Simulation summary

cubic CrRuRhGa (F-43m)
functional: r2SCAN meta-GGA
avg. Bader vol. (Cr): 9.5 Å³
avg. Bader vol. (Ru): 16.4 Å³
avg. Bader vol. (Rh): 16.5 Å³
avg. Bader vol. (Ga): 11.0 Å³

Nb2Pd4Au3 (C2/m)
functional: r2SCAN meta-GGA
DOS at the Fermi level (SOC included): 0.34 per eV per atom

tetragonal ScZr$_{2}$Ga (P4/mmm)
functional: r2SCAN meta-GGA
R(450 nm): 53 %
R(550 nm): 60 %
R(633 nm): 67 %
R(650 nm): 66 %

hexagonal TiVZn$_{6}$ (P-6m2)
functional: r2SCAN meta-GGA
titanium 3d occupation number per atom: 3.5
occupied Ti 3d band centre relative to E$_{F}$: -1.45 eV
vanadium 3d occupation number per atom: 4.3
occupied V 3d band centre relative to E$_{F}$: -1.36 eV
zinc 3d occupation number per atom: 10
occupied Zn 3d band centre relative to E$_{F}$: -7.51 eV

monoclinic BaMgGeSe$_{4}$ (P2$_{1}$/m)
functional: r²SCAN+SOC
energy separation of the spin-split valence bands: 0.00 meV
valence-band spin-splitting coefficient α: 0.00 eV Å
spin-splitting energy ΔE (CB): 0.00 meV
k-linear conduction-band spin-splitting coefficient: 0.00 eV Å

tetragonal ScTi$_{2}$SnN (P4/mmm)
functional: r2SCAN meta-GGA
electric field gradient (EFG) V$_{zz}$ at scandium nuclei: -5.28 ×10²¹ V/m²
EFG asymmetry parameter η at the Sc site: 0.03
magnitude of the Sc quadrupole coupling constant: 28.1 MHz
highest Sc NQR frequency: 6.02 MHz
electric field gradient (EFG) V$_{zz}$ at titanium nuclei: -9.17 ×10²¹ V/m²
EFG asymmetry parameter η at the Ti site: 0.08

orthorhombic Mg$_{2}$ZnGa$_{5}$ (Pbam)
functional: r2SCAN meta-GGA
resistivity–mean free path product along the worst axis: 9.53 ×10⁻¹⁶ Ω m²

tetragonal Cu$_{2}$Se (P4$_{3}$2$_{1}$2)
functional: r2SCAN meta-GGA
calculated bandgap: 0.58 eV
measured: Cu2Se (cubic, Fm-3m): band gap = 1.4 eV (indirect)